DFT results

PBEsol ΔSCF on r2SCAN+rVV10 geometries predicts that a C atom (in C8H25HfN4; bonded to 3 H and N; one of 8 alike) of reacted Hf(NMe2)4 (turned into C8H25HfN4 (with H from the slab, on Hf and O)) on amorphous HfO$_2$ with 6.7 OH groups/nm² (coverage 0.84 per nm²) (remark: not checked against measurements; one small patch, and a learned potential made the glass; other products may be lower) has a carbon 1s core-electron binding-energy shift relative to C bonded to 3 H and N in gaseous Hf(NMe2)4, averaged over 8 such atoms of -0.64 eV. PBEsol ΔSCF on r2SCAN+rVV10 geometries gives a C atom (bonded to 3 H and N; C-N 1.43 Å) of intact adsorbed Ta(NMe2)5 on clean ($\bar{1}$11) face of ZrO$_2$ in the monoclinic phase (coverage 0.75 per nm²) (remark: not checked against measurements; partly dissociated, with a bond stretched by over 18%) a C 1s BE shift, ref. C bonded to 3 H and N in gaseous Ta(NMe2)5 of 0.02 eV. PBEsol ΔSCF on r2SCAN+rVV10 geometries predicts that a C atom (bonded to O and Cr; one of 5 alike) of intact adsorbed Cr(CO)6 on clean NiSi(010) (Pnma setting, b the shortest axis) (coverage 0.89 per nm²) (remark: not checked against measurements; the thin slab distorts; the surface is metastable, as it has a lower form; at best metastable, as a reacted form is lower; a charge-transfer final state, so the main line may lie higher) has a C 1s BE shift (adsorbate-free surface WF added, ref. C bound to O and Cr in Cr(CO)$_6$ gas) of -2.73 eV. r2SCAN ΔSCF on r2SCAN+rVV10 geometries predicts that a C atom (in C16H41N4Nb; bonded to 2 H, N and C; C-N 1.46 Å, C-C 1.53 Å; one of 5 alike) of reacted Nb(NtBu)(NEt2)3 (turned into C16H41N4Nb (with H2 from the slab, on O)) on α-cristobalite SiO$_2$ (101) with silanol number α$_{OH}$ = 4.9 nm⁻² (single silanols) (coverage 0.61 per nm²) (remark: not checked against measurements; other products may be lower) has a core-level C 1s binding-energy shift (relative to C bonded to 2 H, N and C in gaseous Nb(NtBu)(NEt2)3, a mean over 6 such atoms) of 0.75 eV, an initial-state part of the C 1s shift (relative to C bonded to 2 H, N and C in gaseous Nb(NtBu)(NEt2)3, a mean over 6 such atoms) of 1.30 eV and a final-state (screening) part of the C 1s shift (relative to C bonded to 2 H, N and C in gaseous Nb(NtBu)(NEt2)3, a mean over 6 such atoms) of -0.55 eV. r2SCAN ΔSCF on r2SCAN+rVV10 geometries gives a C atom (in a molecule with no bond to the surface; bonded to H, 2 C and Ru; one of 5 alike) of intact adsorbed (2,4-dimethylpentadienyl)(ethylcyclopentadienyl)ruthenium on amorphous Al$_2$O$_3$ with 7.2 OH groups/nm² (coverage 0.90 per nm²) (remark: not checked against measurements; one small patch, and a learned potential made the glass; the surface is metastable, as it has a lower form) a core-level C 1s binding-energy shift (relative to C bonded to H, 2 C and Ru in gaseous Ru(EtCp)(dmpd), a mean over 5 such atoms) of -0.22 eV, an initial-state part of the C 1s shift (relative to C bonded to H, 2 C and Ru in gaseous Ru(EtCp)(dmpd), a mean over 5 such atoms) of 0.42 eV and a final-state (screening) part of the C 1s shift (relative to C bonded to H, 2 C and Ru in gaseous Ru(EtCp)(dmpd), a mean over 5 such atoms) of -0.64 eV. PBEsol ΔSCF on r2SCAN+rVV10 geometries gives a C atom (in C11H13Hf; bonded to H, 2 C and Hf; one of 10 alike) of reacted HfCp2Me2 (split into C11H13FHf (with F from the slab, with no bond to the surface) and CH3 (on Si)) on β-Si$_3$N$_4$(0001) carrying 6.0 F nm⁻² and 6.0 NH nm⁻² (coverage 0.67 per nm²) (remark: not checked against measurements; other products may be lower) a core-level C 1s binding-energy shift (relative to C bonded to H, 2 C and Hf in gaseous HfCp2Me2) of -0.18 eV. PBEsol ΔSCF on HSE06 geometries predicts that a C atom (bonded to 4 Si at 1.86 to 1.91 Å; 2.2 Å from the defect's centre; 3.9 Å into the 4H-SiC from the interface at the Si face (0001) of 4H-SiC) at interstitial H (charge -1; 5.2 Å into the 4H-SiC from the interface at the Si face (0001) of 4H-SiC) in a stack of Al$_2$O$_3$ on (0001)-oriented SiC (4H polytype) (remark: atoms' shifts narrowly missed their lab check; one small model of the interface) has a C 1s core-level shift relative to the mean binding energy inside defect-free 4H-SiC of -0.54 eV, a carbon 1s chemical shift excluding final-state screening, referred to the average photoemission line inside the defect-free SiC (4H polytype) of -0.55 eV and a final-state contribution to the C 1s core-level shift relative to the mean line inside defect-free 4H-SiC of 0.01 eV. r2SCAN ΔSCF on r2SCAN+rVV10 geometries predicts that a C atom (in C9H15Pt; bonded to 3 H and Pt; one of 3 alike) of the adsorbed product of the step Pt(MeCp)Me3 → C9H15Pt* + H* (Pt(MeCp)Me3 dissociates at a C-H bond of the ring's methyl) on Ru(0001) with a quarter monolayer of atomic oxygen adsorbed at hcp hollows in a (2×2) arrangement (coverage 0.99 per nm²) (remark: not checked against measurements; the product may have lower forms; a charge-transfer final state, so the main line may lie higher) has a C 1s XPS chemical shift vs. C bonded to 3 H and Pt in gas-phase (MeCp)PtMe3 (adsorbate-free surface work function added) of -0.04 eV. PBEsol ΔSCF on r2SCAN+rVV10 geometries gives a C atom (bonded to 2 H and O, and to Ir of the surface) of intact adsorbed HCHO on 0.25 ML O(fcc)/Ir(111)-(2×2) (coverage 0.98 per nm²) (remark: not checked against measurements; at best metastable, as a reacted form is lower) a vacuum-referenced C 1s BE shift (adsorbate-free substrate's work function added) from the gas-phase HCHO value for C with bonds to 2 H and O of -4.43 eV. r2SCAN ΔSCF on r2SCAN+rVV10 geometries gives a C atom (in C2H5Zn; bonded to 2 H, C and Zn) of the adsorbed product of the step Ge-H* + ZnEt2 → Ge-ZnEt* + C2H6 on Ge(100)-(2×1), with one H on each dimer atom (coverage 0.78 per nm²) (remark: not checked against measurements; the product may have lower forms) a carbon 1s core-level binding energy shift relative to C with 2 H, C and Zn neighbours in gaseous diethylzinc of -1.07 eV, a C 1s CLS initial-state part vs C with 2 H, C and Zn neighbours in gaseous DEZn of 0.56 eV and a final-state (screening) part of the C 1s shift (relative to C bonded to 2 H, C and Zn in gaseous ZnEt2) of -1.63 eV. PBEsol ΔSCF on HSE06 geometries predicts that a C atom (bonded to 1 C at 1.56 Å and 3 Si at 1.90 to 1.95 Å; bonded to the added C; 1.1 Å into the 4H-SiC from the interface) at interstitial C (charge -1; spin moment 1 μB; 0.9 Å into the 4H-SiC from the interface) in a stack of SiO$_2$ on (1$\bar{1}$00)-oriented SiC (4H polytype) (remark: atoms' shifts narrowly missed their lab check; one small model of the interface; the mean of any spin-split line; includes a wider rearrangement of the stack; atoms move off their sites) has a C 1s core-level shift relative to the mean binding energy inside defect-free 4H-SiC of 0.29 eV. HSE06 ΔSCF on r2SCAN+rVV10 geometries gives a C atom (in C2H7O3Sn; bonded to 3 H and O; one of 2 alike) of the adsorbed product of the step O-Sn(OMe)3* + H2O → O-Sn(OH)(OMe)2* + MeOH (earlier: Sn(OMe)4 monomer binds at O-H and loses OMe as MeOH) on hydroxylated wurtzite ZnO(0001), with 5.6 bridging OH per nm² (coverage 0.92 per nm²) (remark: not checked against measurements; the slab has an unscreened polarization field; the product may have lower forms) a core-level C 1s binding-energy shift (relative to C bonded to 3 H and O in gaseous Sn(OMe)4) of -2.58 eV. HSE06 ΔSCF on r2SCAN+rVV10 geometries gives a C atom (in C4H10Ga; bonded to 2 H, C and Ga; one of 2 alike) of reacted GaEt3 (split into C4H10Ga (on Al and N) and C2H5 (on Al)) on bare, unpassivated (10$\bar{1}$0) AlN (coverage 1.08 per nm²) (remark: not checked against measurements; other products may be lower) a core-level binding-energy shift of C 1s with respect to C bonded to 2 H, C and Ga in GaEt3 vapor of -0.17 eV. r2SCAN ΔSCF gives P on Si's site next to Ti on Si's site in 4H-SiC (P63mc) (4H polytype, charge +1, on the Si site with 4 C at 1.88 to 1.89 Å, atom: C with 1 P at 1.78 Å, 2 Si at 1.90 Å and 1 Ti at 2.05 Å, 1.8 Å from the defect) (remark: such values missed their lab check) a C 1s core-level shift relative to the same site in the perfect crystal of 0.58 eV, a ΔE$_B$(C 1s) relative to the perfect-crystal C site average of 0.56 eV, a C 1s initial-state CLS vs. the equivalent site in defect-free bulk of 0.73 eV and a core-hole screening component of the carbon 1s XPS chemical shift vs. the same crystallographic site in the defect-free crystal of -0.15 eV. PBEsol ΔSCF on r2SCAN+rVV10 geometries gives a C atom (bonded to 3 H and Si; one of 2 alike) of intact adsorbed SiMe2(NMe2)2 on clean Cu(100) surface (coverage 0.99 per nm²) (remark: not checked against measurements; the hole is probably overscreened in this small cell) a work-function-corrected C 1s BE shift (adsorbate-free surface Φ added) relative to C bonded to 3 H and Si in gas-phase Me2Si(NMe2)2 of -0.17 eV. r2SCAN ΔSCF on r2SCAN+rVV10 geometries gives a C atom (bonded to 3 H and C; one of 3 alike) of intact adsorbed tBuCOOH on clean Mo(110) surface (coverage 0.89 per nm²) (remark: not checked against measurements) a core-level C 1s binding-energy shift (relative to C bonded to 3 H and C in gaseous tBuCOOH, a mean over 3 such atoms, after adding the adsorbate-free surface's work function) of -1.44 eV, an initial-state part of the C 1s shift (relative to C bonded to 3 H and C in gaseous tBuCOOH, a mean over 3 such atoms, after adding the adsorbate-free surface's work function) of 0.74 eV and a final-state (screening) part of the C 1s shift (relative to C bonded to 3 H and C in gaseous tBuCOOH, a mean over 3 such atoms, after adding the adsorbate-free surface's work function) of -2.18 eV. RPBE ΔSCF on r2SCAN+rVV10 geometries predicts that a C atom (bonded to 3 H and Si; one of 2 alike) of intact adsorbed SiMe2Cl2 on clean Rh(111) surface (coverage 1.01 per nm²) (remark: not checked against measurements; at best metastable, as a reacted form is lower; the hole is probably overscreened in this small cell) has a core-level C 1s binding-energy shift (relative to C bonded to 3 H and Si in gaseous SiMe2Cl2, after adding the adsorbate-free surface's work function) of -0.92 eV. r2SCAN ΔSCF on r2SCAN+rVV10 geometries predicts that a C atom (bonded to F and 2 C; one of 2 alike) of intact adsorbed hexafluorobutadiene on buckled-dimer Si$_{0.5}$Ge$_{0.5}$(100)p(2×2) surface without adsorbates (coverage 0.82 per nm²) (remark: not checked against measurements; one random arrangement of the alloy; less sure, as electrons probably drifted into a level that the hole pulls down) has a C 1s BE shift referenced to C bonded to 2 C and F in gas-phase C$_4$F$_6$ of -2.29 eV and a final-state (screening) part of the C 1s shift (relative to C bonded to 2 C and F in gaseous C4F6) of -2.16 eV. HSE06 ΔSCF on r2SCAN+rVV10 geometries gives a C atom (in C2H5; bonded to 3 H and C) of reacted AlEt3 (split into C4H10Al (on Cu and O) and C2H5O (with O from the slab, with no bond to the surface)) on bare Cu2O(111) (coverage 0.81 per nm²) (remark: not checked against measurements; another termination may be more stable; the surface is metastable, as it has a lower form; other products may be lower) a ΔBE(C 1s) vs. C bonded to 3 H and C in AlEt3(g) of -0.32 eV.